Simulation summary

Within PBEsol on HSE06 geometries, C on O's site next to Si on Hf's site in monoclinic HfO2 in P21/c (charge -1, spin 1/2, on the O site with 4 Hf at a mean 2.20 Å, about C1 symmetry, nucleus: Hf with 6 O at 2.02 to 2.31 Å and 1 C at 2.33 Å, 2.33 Å from the atom with the most spin) (remark: this charge is never the stable one; the isotropic part lacks core polarization) is found to have a ¹⁷⁷Hf Fermi contact hyperfine interaction of 11.6 MHz and a ¹⁷⁷Hf anisotropic hyperfine parameter b (A∥ = a + 2b) of 2.75 MHz.